Relaxed structures from a DFT study of a Ga dangling bond (backed by three As) near the interface of HfO2 on GaAs(110)

They can include metastable forms and reference structures, such as a clean host or a free molecule. Learned potentials proposed many of the starting structures, and made any amorphous part.

A reaction's end (As48Ga48H5Hf39O79, net moment 1 μB), relaxed in r2SCAN:
219
Lattice="11.3358 0 0 0 12.0234 0 -0.0142 0.5917 27.5038" pbc="T T T"
As 7.146 0.217 0.062
Ga 8.509 2.341 0.101
As 1.249 0.068 0.339
As 6.91 4.336 0.252
As 1.331 4.053 0.458
Ga 8.691 10.376 0.48
Ga 8.487 6.162 0.602
Ga 2.687 10.125 0.596
Ga 2.679 2.027 0.734
As 1.291 8.073 0.722
As 7.336 8.326 0.65
Ga 2.656 6.038 0.816
Ga 5.922 0.178 2.242
As 9.86 2.141 2.364
Ga 5.715 4.191 2.409
As 4.338 10.248 2.394
Ga 0.038 0.213 2.49
As 4.354 2.113 2.504
Ga 11.313 4.067 2.525
As 9.942 6.119 2.549
As 4.349 6.21 2.523
Ga 5.723 8.244 2.519
As 9.969 10.239 2.56
Ga 11.253 8.181 2.705
As 7.113 0.171 4.406
Ga 8.572 2.147 4.43
As 7.105 4.13 4.443
As 1.49 4.165 4.45
Ga 2.899 10.22 4.433
As 1.47 0.188 4.482
Ga 2.919 2.161 4.515
Ga 8.489 6.144 4.513
Ga 2.886 6.191 4.513
As 7.127 8.191 4.513
Ga 8.521 10.214 4.527
As 1.476 8.2 4.562
Ga 5.704 0.16 6.407
As 9.958 2.181 6.45
Ga 0.048 4.177 6.438
Ga 0.04 0.183 6.498
As 4.3 2.163 6.515
Ga 5.703 4.17 6.462
As 4.302 6.183 6.512
As 9.95 6.175 6.478
Ga 0.033 8.186 6.544
Ga 5.702 8.197 6.501
As 4.277 10.191 6.46
As 9.966 10.194 6.509
Ga 8.531 2.179 8.433
As 1.48 4.189 8.414
As 7.132 12.18 8.396
Ga 2.858 2.162 8.502
As 7.105 4.176 8.47
Ga 2.887 6.191 8.524
Ga 8.525 6.181 8.476
As 1.46 8.177 8.527
As 7.117 8.198 8.495
Ga 2.852 10.202 8.471
Ga 8.56 10.184 8.52
As 1.431 12.196 8.523
As 9.992 2.201 10.396
Ga 0.075 4.198 10.39
Ga 5.686 12.185 10.362
As 4.255 2.152 10.504
Ga 5.64 4.177 10.454
As 4.276 6.207 10.549
As 9.943 6.169 10.467
Ga 0.063 8.138 10.543
Ga 5.664 8.23 10.475
As 4.217 10.21 10.488
As 10.009 10.157 10.525
Ga 0.034 12.202 10.568
As 7.284 12.186 12.226
Ga 8.5 2.278 12.297
As 1.535 4.168 12.346
As 7.037 4.195 12.447
Ga 8.394 6.213 12.37
As 7.038 8.229 12.473
Ga 8.575 10.124 12.506
Ga 2.747 10.199 12.504
Ga 2.915 2.129 12.594
As 1.463 8.109 12.579
Ga 2.979 6.143 12.675
As 1.382 12.223 12.652
Ga 5.662 12.102 13.932
As 10.032 2.335 14.234
Ga -0.004 4.498 14.156
As 9.678 6.237 14.415
Ga 11.178 8.197 14.414
As 4.156 10.222 14.421
Ga 5.693 4.165 14.521
Ga 5.661 8.252 14.525
As 4.342 2.068 14.572
Ga 11.134 12.217 14.623
As 9.795 10.191 14.677
As 4.313 6.188 14.769
H 9 2.374 15.343
O 1.184 5.073 15.41
O 6.482 11.687 15.587
H 6.603 8.491 15.746
O 7.023 4.133 15.94
O 0.4 8.035 16.313
O 0.078 0.713 16.505
Hf 4.358 11.943 16.613
Hf 8.324 5.623 16.729
Hf 1.549 6.272 16.822
O 8.657 7.894 17.198
O 9.05 3.83 17.309
Hf 10.228 9.074 17.32
O 6.521 6.307 17.417
Hf 7.225 11.626 17.373
O 3.07 1.203 17.462
O 5.838 1.205 17.459
O 2.715 10.764 17.466
Hf 10.379 2.341 17.618
Hf 6.905 2.878 17.599
O 3.218 7.505 17.613
O 8.518 1.322 17.667
O 2.866 4.939 17.713
O 5.071 3.799 17.821
O 5.362 10.526 17.773
O 8.968 10.667 17.787
O 0.199 5.543 18.016
Hf 4.621 5.958 17.984
Hf 1.287 12.204 18.051
O 1.069 2.484 18.183
Hf 3.19 3.039 18.368
Hf 3.687 9.309 18.46
O 8.7 5.96 18.741
O 0.039 10.438 18.679
Hf 7.408 7.582 18.912
O 10.615 7.948 19.046
O 10.802 0.954 19.113
O 5.265 7.78 19.21
O 7.246 11.805 19.474
O 7.124 3.229 19.63
Hf 10.537 5.942 19.628
Hf 9.325 11.699 19.578
O 10.415 3.486 19.652
O 2.127 9.078 19.844
O 7.69 9.292 19.855
O 1.917 0.694 19.977
O 4.318 2.161 20.021
O 2.233 3.766 20.043
O 4.888 5.248 19.962
O 4.178 10.371 20.198
Hf 0.703 2.428 20.425
Hf 0.143 9.162 20.367
Hf 6.26 10.485 20.611
O 7.231 6.844 20.813
O 8.925 1.258 20.928
Hf 8.76 3.409 20.875
Hf 5.503 3.473 20.949
O 0.653 6.403 21.033
O 10.114 10.615 21.084
Hf 3.472 0.615 21.232
O 9.398 5.296 21.212
Hf 5.239 6.814 21.241
O 3.266 7.084 21.435
Hf 2.249 5.179 21.547
O 5.402 12.102 21.579
O 10.014 8.041 21.683
Hf 3.101 9.177 21.719
O 5.268 8.844 21.86
O 0.163 1.286 22.07
O 0.876 3.711 22.11
O 7.197 4.355 22.072
O 4.082 4.298 22.24
O 1.117 8.931 22.223
O 7.507 10.848 22.314
O 3.027 11.076 22.543
O 2.87 1.885 22.583
Hf 8.182 6.285 22.557
O 5.871 2.315 22.666
Hf 9.174 9.586 22.731
Hf 9.656 0.904 22.821
O 9.317 2.988 22.775
Hf 0.183 7.254 23.064
O 5.821 6.531 23.164
O 7.725 8.276 23.33
O 1.772 5.905 23.377
Hf 6.235 12.276 23.368
O 9.989 6.053 23.611
Hf 0.931 2.429 23.741
O 10.015 11.152 23.787
Hf 7.586 3.205 23.925
Hf 5.787 8.663 23.893
O 3.506 8.861 23.935
O 7.888 1.146 23.974
Hf 4.2 3.048 23.953
O 10.239 8.613 24.179
O 5.524 10.614 24.289
O 7.774 5.378 24.438
O 4.568 0.946 24.484
Hf 3.389 11.361 24.535
O 10.698 1.454 24.588
O 1.708 12.445 24.669
O 3.992 5.035 24.809
O 2.408 3.21 24.86
O 0.175 4.232 24.898
O 5.921 3.554 24.96
Hf 5.817 5.709 25.17
O 0.868 7.286 25.168
Hf 2.015 5.258 25.28
O 0.955 9.886 25.323
Hf 9.783 5.06 25.373
Hf 11.28 11.674 25.37
O 8.793 3.353 25.559
O 5.66 7.645 25.551
Hf 2.54 8.544 25.667
Hf 10.714 8.574 26.08
O 3.412 10.32 26.314
O 3.089 6.772 26.426
O 9.701 6.812 26.552
O 10.008 10.445 26.6
H 4.782 1.704 26.786
O 4.247 2.529 26.792
H 4.919 3.216 26.964
H 6.406 8.896 26.968

A reaction's end (As48Ga48H5Hf39O79, net moment 1 μB), relaxed in r2SCAN:
219
Lattice="11.3358 0 0 0 12.0234 0 -0.0142 0.5917 27.5038" pbc="T T T"
Ga 8.625 2.591 0.086
As 1.238 0.104 0.301
As 6.904 4.416 0.257
As 7.427 0.321 0.38
Ga 2.773 2.062 0.42
As 1.308 4.064 0.44
Ga 8.795 10.277 0.519
Ga 8.513 6.192 0.604
As 7.325 8.342 0.647
Ga 2.654 10.155 0.569
As 1.288 8.088 0.722
Ga 2.637 6.038 0.81
Ga 5.802 0.208 2.351
As 9.872 2.147 2.371
As 4.304 2.161 2.376
Ga 5.713 4.202 2.4
As 4.31 10.245 2.378
Ga 0.073 0.23 2.455
Ga 11.329 4.079 2.5
As 4.34 6.219 2.512
Ga 5.711 8.253 2.519
As 9.954 6.132 2.553
As 10.013 10.243 2.6
Ga 11.282 8.174 2.717
As 7.112 0.183 4.422
Ga 2.926 2.179 4.442
Ga 8.562 2.167 4.426
As 7.099 4.144 4.435
As 1.489 4.176 4.435
Ga 2.894 10.235 4.438
As 1.475 0.207 4.465
Ga 2.893 6.197 4.51
Ga 8.492 6.153 4.506
As 7.122 8.198 4.506
Ga 8.517 10.217 4.529
As 1.491 8.207 4.574
Ga 5.696 0.173 6.42
As 9.958 2.191 6.437
Ga 0.051 4.187 6.427
Ga 0.043 0.194 6.485
As 4.29 2.175 6.47
Ga 5.703 4.175 6.459
As 4.304 6.188 6.51
As 9.95 6.184 6.472
Ga 0.032 8.194 6.545
Ga 5.7 8.204 6.499
As 4.277 10.2 6.458
As 9.965 10.206 6.506
Ga 8.53 2.187 8.425
As 1.477 4.195 8.405
As 7.131 12.189 8.397
Ga 2.859 2.17 8.475
As 7.104 4.181 8.467
Ga 2.885 6.197 8.52
Ga 8.525 6.186 8.473
As 1.458 8.184 8.527
As 7.117 8.204 8.49
Ga 2.849 10.208 8.469
Ga 8.559 10.191 8.519
As 1.43 12.204 8.512
As 9.99 2.205 10.388
Ga 0.074 4.202 10.386
Ga 5.683 12.192 10.364
As 4.25 2.158 10.486
Ga 5.639 4.181 10.454
As 4.274 6.211 10.542
As 9.941 6.173 10.464
Ga 0.06 8.142 10.544
Ga 5.662 8.235 10.472
As 4.214 10.215 10.485
As 10.007 10.162 10.521
Ga 0.034 12.207 10.563
As 7.282 12.189 12.225
Ga 8.497 2.282 12.292
As 1.531 4.173 12.342
As 7.032 4.195 12.449
Ga 8.391 6.212 12.37
As 7.036 8.231 12.47
Ga 8.574 10.127 12.505
Ga 2.744 10.203 12.505
Ga 2.911 2.133 12.584
As 1.461 8.111 12.578
As 1.378 12.227 12.648
Ga 2.979 6.145 12.67
Ga 5.658 12.107 13.931
As 10.028 2.336 14.229
Ga -0.006 4.497 14.158
As 9.673 6.234 14.415
Ga 11.176 8.193 14.417
As 4.156 10.225 14.418
Ga 5.688 4.164 14.532
Ga 5.654 8.248 14.522
As 4.334 2.069 14.565
Ga 11.132 12.22 14.629
As 9.795 10.191 14.674
As 4.304 6.187 14.764
H 8.991 2.384 15.334
O 1.18 5.068 15.415
O 6.478 11.698 15.585
H 6.6 8.485 15.74
O 7.012 4.128 15.951
O 0.397 8.029 16.311
O 0.081 0.716 16.506
Hf 4.355 11.946 16.617
Hf 8.317 5.62 16.735
Hf 1.546 6.263 16.832
O 8.653 7.889 17.197
O 9.04 3.826 17.312
Hf 10.226 9.068 17.321
O 6.513 6.297 17.43
Hf 7.224 11.627 17.369
O 3.071 1.207 17.471
O 5.835 1.207 17.465
O 2.715 10.768 17.467
Hf 10.375 2.344 17.622
Hf 6.894 2.881 17.63
O 3.218 7.496 17.616
O 8.518 1.321 17.68
O 2.859 4.934 17.728
O 5.062 3.803 17.825
O 5.362 10.523 17.765
O 8.965 10.663 17.783
O 0.192 5.538 18.023
Hf 4.615 5.947 18.014
Hf 1.288 12.209 18.059
O 1.067 2.485 18.188
Hf 3.198 3.035 18.392
Hf 3.685 9.304 18.454
O 8.703 5.959 18.744
O 0.041 10.44 18.671
Hf 7.407 7.574 18.916
O 10.622 7.947 19.04
O 10.801 0.952 19.113
O 5.262 7.764 19.218
O 7.241 11.801 19.467
O 10.394 3.481 19.644
Hf 10.541 5.943 19.643
Hf 9.319 11.701 19.573
O 7.089 3.235 19.658
O 2.129 9.074 19.837
O 7.684 9.286 19.852
O 1.923 0.703 19.988
O 4.846 5.234 20
O 4.315 2.171 20.055
O 2.229 3.758 20.053
O 4.189 10.341 20.19
Hf 0.687 2.435 20.415
Hf 0.148 9.167 20.36
Hf 6.255 10.483 20.602
O 7.231 6.831 20.814
O 8.912 1.256 20.927
Hf 8.74 3.403 20.874
O 0.662 6.394 21.038
Hf 5.467 3.471 21.052
O 10.116 10.622 21.076
O 9.389 5.287 21.217
Hf 5.242 6.819 21.246
Hf 3.456 0.645 21.274
O 3.269 7.086 21.454
Hf 2.288 5.161 21.569
O 5.392 12.103 21.572
O 10.026 8.046 21.661
Hf 3.107 9.177 21.712
O 5.275 8.843 21.867
O 0.154 1.283 22.054
O 0.852 3.721 22.091
O 7.189 4.342 22.091
O 1.122 8.937 22.217
O 4.059 4.271 22.315
O 7.518 10.849 22.296
O 3.036 11.069 22.544
Hf 8.176 6.275 22.567
O 2.866 1.88 22.652
O 5.868 2.302 22.744
Hf 9.183 9.583 22.717
Hf 9.651 0.892 22.817
O 9.308 2.977 22.779
Hf 0.191 7.249 23.04
O 5.831 6.521 23.169
O 7.737 8.272 23.324
O 1.768 5.906 23.377
Hf 6.25 12.252 23.353
O 9.979 6.084 23.612
Hf 0.9 2.456 23.709
O 10.019 11.147 23.782
Hf 7.577 3.185 23.93
Hf 5.8 8.65 23.899
O 3.52 8.877 23.944
O 7.893 1.123 23.999
Hf 4.188 2.966 24.184
O 10.258 8.622 24.159
O 5.571 10.593 24.31
O 7.783 5.361 24.442
O 4.604 0.878 24.494
Hf 3.392 11.336 24.542
O 10.699 1.449 24.578
O 1.726 12.438 24.682
O 2.32 3.262 24.842
O 0.132 4.263 24.883
O 3.981 5.036 24.85
O 5.961 3.566 25.019
Hf 5.803 5.696 25.173
O 0.883 7.296 25.163
Hf 1.996 5.279 25.285
O 0.979 9.893 25.32
Hf 9.761 5.079 25.379
Hf 11.303 11.682 25.36
O 8.794 3.332 25.578
O 5.67 7.64 25.56
Hf 2.559 8.545 25.671
Hf 10.738 8.572 26.053
O 3.433 10.311 26.332
O 3.096 6.787 26.439
O 4.037 2.61 26.515
O 9.699 6.846 26.544
O 10.017 10.436 26.594
H 6.488 0.61 26.72
H 4.928 2.628 26.881
H 6.434 8.931 26.935

A reaction's end (As48Ga48H5Hf39O79, net moment 1 μB), relaxed in r2SCAN:
219
Lattice="11.3358 0 0 0 12.0234 0 -0.0142 0.5917 27.5038" pbc="T T T"
As 7.147 0.134 0.101
Ga 8.237 2.32 0.121
As 1.149 0.083 0.318
As 6.865 4.37 0.281
As 1.122 4.142 0.42
Ga 2.595 2.165 0.464
Ga 2.653 10.157 0.544
Ga 8.719 10.322 0.495
Ga 8.466 6.164 0.61
As 1.248 8.102 0.712
As 7.296 8.32 0.652
Ga 2.552 6.054 0.791
Ga 5.809 0.195 2.24
As 9.782 2.191 2.228
Ga 11.292 0.223 2.428
As 4.242 2.143 2.358
Ga 5.623 4.187 2.406
As 4.272 10.25 2.376
Ga 11.226 4.128 2.519
As 4.264 6.206 2.488
Ga 5.65 8.243 2.503
As 9.874 6.17 2.58
As 9.928 10.232 2.59
Ga 11.236 8.19 2.701
Ga 8.47 2.171 4.325
As 1.401 0.219 4.428
As 7.038 0.184 4.38
Ga 2.888 2.168 4.43
As 1.435 4.165 4.418
As 7.031 4.158 4.425
Ga 2.837 10.244 4.41
Ga 2.83 6.195 4.495
Ga 8.414 6.173 4.523
As 7.041 8.204 4.509
Ga 8.444 10.219 4.518
As 1.439 8.211 4.563
As 9.898 2.19 6.346
Ga 5.651 0.182 6.401
Ga -0.001 4.184 6.408
As 4.216 10.219 6.443
Ga 11.327 0.197 6.457
As 4.237 2.176 6.475
Ga 5.647 4.175 6.456
As 4.247 6.189 6.495
As 9.903 6.188 6.468
Ga 5.63 8.215 6.497
Ga 11.32 8.201 6.535
As 9.911 10.208 6.491
Ga 8.489 2.19 8.365
As 1.43 4.195 8.392
As 7.09 12.192 8.382
As 1.38 0.189 8.495
Ga 2.817 2.172 8.481
As 7.066 4.186 8.453
Ga 2.837 6.198 8.507
Ga 8.484 6.194 8.468
As 1.418 8.191 8.517
As 7.071 8.212 8.48
Ga 2.805 10.221 8.461
Ga 8.52 10.196 8.511
As 9.952 2.208 10.34
Ga 0.04 4.204 10.378
Ga 5.611 4.183 10.447
Ga 5.656 12.197 10.361
As 4.221 2.162 10.49
As 4.245 6.215 10.524
As 9.91 6.181 10.457
Ga 0.03 8.151 10.538
Ga 5.629 8.244 10.467
As 4.18 10.226 10.479
As 9.975 10.169 10.518
Ga 0.001 12.217 10.553
As 7.254 12.19 12.231
Ga 8.478 2.28 12.26
As 1.51 4.174 12.334
As 7.016 4.2 12.44
Ga 8.368 6.223 12.364
As 7.009 8.239 12.467
Ga 8.556 10.13 12.511
Ga 2.721 10.217 12.506
Ga 2.903 2.14 12.599
As 1.444 8.121 12.568
As 1.354 12.242 12.645
Ga 2.956 6.149 12.65
Ga 5.648 12.107 13.957
Ga 11.308 4.488 14.148
As 10.004 2.332 14.204
As 9.67 6.246 14.401
Ga 11.176 8.199 14.419
As 4.132 10.233 14.429
Ga 5.685 4.169 14.526
Ga 5.633 8.259 14.52
As 4.327 2.078 14.593
Ga 11.126 12.228 14.639
As 9.788 10.196 14.686
As 4.284 6.193 14.751
H 8.947 2.403 15.282
O 1.143 5.03 15.431
O 6.461 11.649 15.617
H 6.58 8.484 15.74
O 7.037 4.144 15.943
O 0.42 8.015 16.309
O 0.114 0.723 16.516
Hf 8.349 5.63 16.723
Hf 4.404 11.909 16.656
Hf 1.589 6.246 16.808
O 8.686 7.903 17.202
O 9.108 3.839 17.285
Hf 10.267 9.07 17.333
O 6.549 6.322 17.416
Hf 7.29 11.641 17.38
O 3.114 1.178 17.491
O 5.892 1.21 17.462
O 2.758 10.74 17.497
O 8.559 1.336 17.63
Hf 10.423 2.341 17.644
Hf 6.963 2.879 17.594
O 3.245 7.487 17.645
O 2.928 4.911 17.669
O 9.036 10.685 17.803
O 5.131 3.784 17.875
O 5.411 10.536 17.866
Hf 4.661 5.956 17.994
O 0.28 5.533 18.054
Hf 1.322 12.187 18.072
O 1.115 2.46 18.211
Hf 3.232 3.024 18.375
Hf 3.707 9.283 18.512
O 8.737 5.958 18.733
O 0.099 10.414 18.695
Hf 7.445 7.586 18.92
O 10.831 0.936 19.129
O 10.641 7.939 19.051
O 5.308 7.812 19.227
O 7.311 11.821 19.472
O 7.224 3.225 19.631
Hf 10.566 5.935 19.629
Hf 9.369 11.678 19.623
O 10.453 3.462 19.672
O 7.74 9.307 19.833
O 4.982 5.277 19.941
O 2.168 9.049 19.885
O 1.954 0.661 20.004
O 4.344 2.152 20.034
O 2.273 3.784 20.035
O 4.169 10.387 20.25
Hf 0.765 2.418 20.447
Hf 0.192 9.129 20.384
Hf 6.273 10.479 20.56
O 7.283 6.855 20.824
Hf 8.819 3.397 20.937
Hf 5.571 3.467 20.875
O 8.974 1.249 20.988
O 0.688 6.423 21.032
O 10.173 10.586 21.102
O 9.451 5.288 21.223
Hf 3.507 0.564 21.271
Hf 5.284 6.813 21.266
O 3.314 7.08 21.438
Hf 2.274 5.196 21.54
O 5.472 12.131 21.51
O 10.044 8.021 21.695
Hf 3.145 9.188 21.79
O 5.325 8.847 21.869
O 0.198 1.289 22.095
O 0.911 3.716 22.113
O 7.264 4.373 22.099
O 4.153 4.327 22.165
O 1.156 8.923 22.262
O 7.532 10.819 22.281
O 2.869 1.919 22.534
O 6.008 2.355 22.606
Hf 8.212 6.271 22.571
Hf 9.204 9.575 22.738
O 3.145 11.076 22.663
Hf 9.705 0.907 22.882
O 9.355 3.001 22.867
Hf 0.204 7.24 23.071
O 5.908 6.514 23.175
Hf 6.304 12.269 23.304
O 1.807 5.895 23.384
O 7.76 8.269 23.352
O 10.022 6.017 23.621
Hf 0.997 2.414 23.748
Hf 4.26 3.087 23.836
O 10.026 11.14 23.808
O 3.583 8.716 23.909
Hf 5.825 8.669 23.913
O 7.92 1.147 24.024
Hf 7.61 3.199 23.978
O 10.259 8.586 24.178
O 4.653 1.022 24.259
O 5.579 10.638 24.332
O 7.838 5.32 24.486
O 10.761 1.438 24.616
O 4.03 5.07 24.723
Hf 3.521 11.461 24.713
O 1.766 12.426 24.71
O 2.52 3.172 24.859
O 0.24 4.177 24.877
O 5.918 3.519 24.978
Hf 5.841 5.691 25.173
O 0.847 7.222 25.178
Hf 2.065 5.218 25.278
O 0.95 9.837 25.326
Hf 9.868 5.066 25.387
Hf -0.007 11.647 25.398
O 5.714 7.621 25.558
Hf 2.543 8.475 25.595
O 8.841 3.376 25.798
Hf 10.717 8.555 26.088
O 3.407 10.142 26.328
O 3.099 6.73 26.43
O 9.702 6.777 26.562
O 9.994 10.412 26.597
O 4.144 12.485 26.678
H 3.887 1.414 26.752
H 5.14 12.49 26.787
H 6.384 8.917 26.959

A reaction's end (As48Ga48H5Hf39O79, net moment 1 μB), relaxed in r2SCAN:
219
Lattice="11.3358 0 0 0 12.0234 0 -0.0142 0.5917 27.5038" pbc="T T T"
As 7.094 0.151 0.072
Ga 8.22 2.313 0.119
As 1.161 0.163 0.303
As 6.865 4.377 0.29
Ga 2.719 2.131 0.42
As 1.189 4.12 0.443
Ga 2.88 10.393 0.41
Ga 8.698 10.357 0.483
Ga 8.464 6.17 0.617
As 1.323 8.222 0.688
As 7.3 8.332 0.652
Ga 2.515 6.108 0.77
Ga 5.836 0.212 2.248
As 9.781 2.212 2.229
Ga 11.306 0.247 2.399
As 4.242 2.135 2.4
Ga 5.607 4.186 2.397
As 4.308 10.275 2.391
Ga 11.246 4.136 2.479
As 4.262 6.225 2.464
Ga 5.662 8.248 2.494
As 9.9 6.187 2.569
Ga 11.274 8.205 2.625
As 9.946 10.255 2.568
Ga 8.489 2.194 4.322
As 1.402 0.236 4.422
As 7.07 0.206 4.385
Ga 2.893 2.178 4.435
As 1.44 4.184 4.409
As 7.038 4.186 4.415
Ga 2.84 10.253 4.387
Ga 2.843 6.209 4.467
Ga 8.441 6.187 4.506
As 1.438 8.228 4.538
As 7.065 8.225 4.499
Ga 8.477 10.233 4.5
As 9.914 2.213 6.347
Ga 0.008 0.205 6.449
Ga 5.67 0.19 6.389
Ga 0.021 4.199 6.396
Ga 5.666 4.187 6.445
As 4.226 10.234 6.426
As 4.251 2.193 6.472
As 4.256 6.21 6.481
As 9.917 6.205 6.464
Ga 0.008 8.208 6.519
Ga 5.653 8.226 6.481
As 9.928 10.222 6.487
As 7.104 0.182 8.375
Ga 8.511 2.195 8.361
As 1.448 4.211 8.385
As 7.08 4.201 8.448
As 1.396 0.203 8.492
Ga 2.84 2.18 8.476
Ga 2.863 6.206 8.499
Ga 8.504 6.203 8.462
As 1.43 8.207 8.513
As 7.085 8.226 8.472
Ga 2.829 10.226 8.451
Ga 8.54 10.202 8.505
As 9.97 2.219 10.338
Ga 0.063 4.209 10.373
Ga 5.633 4.185 10.447
Ga 5.678 12.199 10.361
As 4.238 2.169 10.484
As 4.261 6.226 10.519
As 9.924 6.189 10.454
Ga 0.049 8.152 10.541
Ga 5.653 8.246 10.463
As 4.196 10.234 10.473
As 9.989 10.183 10.513
Ga 0.028 12.219 10.557
As 7.275 12.197 12.226
Ga 8.505 2.281 12.267
As 1.53 4.18 12.326
As 7.035 4.203 12.436
Ga 8.39 6.221 12.369
As 7.031 8.245 12.46
Ga 8.579 10.132 12.52
Ga 2.739 10.213 12.505
Ga 2.921 2.139 12.597
As 1.454 8.123 12.571
Ga 2.98 6.148 12.654
As 1.369 12.244 12.651
Ga 5.671 12.092 13.96
Ga -0.001 4.501 14.149
As 10.029 2.344 14.204
As 9.681 6.243 14.406
Ga 11.185 8.191 14.431
As 4.155 10.225 14.417
Ga 5.708 4.16 14.533
Ga 5.655 8.248 14.516
As 4.353 2.073 14.574
As 4.313 6.188 14.736
As 9.803 10.196 14.68
Ga 11.132 12.231 14.655
H 8.979 2.421 15.288
O 1.189 5.077 15.399
O 6.476 11.65 15.612
H 6.608 8.478 15.728
O 7.043 4.13 15.939
O 0.416 8.021 16.312
O 0.108 0.716 16.517
Hf 8.347 5.629 16.741
Hf 4.396 11.901 16.663
Hf 1.578 6.247 16.836
O 8.682 7.889 17.206
O 9.091 3.83 17.299
O 6.541 6.305 17.411
Hf 10.262 9.058 17.355
Hf 7.28 11.631 17.39
O 3.101 1.178 17.475
O 5.876 1.199 17.465
O 2.753 10.735 17.498
O 8.546 1.327 17.632
Hf 6.949 2.871 17.604
O 3.233 7.481 17.638
Hf 10.411 2.339 17.666
O 2.91 4.909 17.689
O 5.112 3.777 17.843
O 5.398 10.52 17.836
O 9.025 10.673 17.798
O 0.232 5.51 18.024
Hf 4.655 5.942 18.01
Hf 1.316 12.18 18.081
O 1.106 2.45 18.213
Hf 3.228 3.011 18.39
Hf 3.702 9.275 18.523
O 8.725 5.954 18.742
O 0.085 10.405 18.702
Hf 7.425 7.577 18.933
O 10.822 0.922 19.131
O 10.649 7.924 19.055
O 5.294 7.788 19.215
O 7.298 11.802 19.475
O 7.199 3.212 19.636
Hf 10.558 5.915 19.636
Hf 9.361 11.663 19.63
O 10.441 3.449 19.671
O 7.731 9.296 19.838
O 4.987 5.249 19.941
O 2.163 9.058 19.89
O 1.951 0.654 20.004
O 4.336 2.141 20.031
O 2.261 3.774 20.041
O 4.184 10.382 20.248
Hf 0.188 9.118 20.401
Hf 0.756 2.405 20.453
Hf 6.278 10.472 20.603
O 7.265 6.838 20.822
Hf 5.553 3.439 20.909
Hf 8.801 3.386 20.94
O 8.961 1.234 20.979
O 0.673 6.401 21.032
O 10.165 10.575 21.109
O 9.433 5.277 21.217
Hf 3.494 0.526 21.297
Hf 5.266 6.786 21.278
O 3.3 7.055 21.398
O 5.468 12.132 21.535
Hf 2.269 5.184 21.553
O 10.041 8.015 21.696
Hf 3.147 9.187 21.809
O 5.33 8.826 21.853
O 0.185 1.267 22.087
O 0.902 3.694 22.114
O 7.256 4.359 22.106
O 4.145 4.315 22.181
O 1.153 8.901 22.269
O 7.533 10.82 22.302
O 2.894 1.888 22.562
O 5.999 2.342 22.632
Hf 8.193 6.261 22.578
O 3.155 11.054 22.681
Hf 9.197 9.556 22.754
Hf 9.687 0.885 22.878
O 9.346 2.983 22.857
Hf 0.184 7.225 23.081
O 5.897 6.494 23.18
O 7.742 8.257 23.338
Hf 6.289 12.268 23.337
O 1.792 5.89 23.388
O 10.004 6.001 23.611
Hf 0.971 2.392 23.746
O 3.6 8.581 23.846
O 10.02 11.127 23.811
Hf 4.252 3.082 23.886
Hf 5.798 8.657 23.917
O 7.918 1.137 24.035
Hf 7.611 3.192 23.991
O 10.238 8.57 24.195
O 5.536 10.626 24.32
O 4.712 1.058 24.373
O 7.832 5.32 24.493
O 10.73 1.429 24.61
O 4.017 5.061 24.737
O 1.731 12.423 24.681
O 2.472 3.188 24.817
Hf 3.541 11.544 24.84
O 0.208 4.175 24.887
O 5.93 3.539 24.985
Hf 5.829 5.686 25.183
O 0.804 7.191 25.186
Hf 2.04 5.2 25.288
O 0.933 9.827 25.302
Hf 9.852 5.078 25.395
Hf -0.014 11.645 25.393
Hf 2.525 8.439 25.522
O 5.736 7.619 25.566
O 8.833 3.378 25.808
Hf 10.724 8.563 26.113
O 3.434 10.026 26.268
O 3.083 6.73 26.413
O 9.693 6.783 26.581
O 9.989 10.424 26.609
O 3.894 12.36 26.746
H 4.817 0.612 26.901
H 3.795 3.064 26.864
H 6.378 8.904 26.966
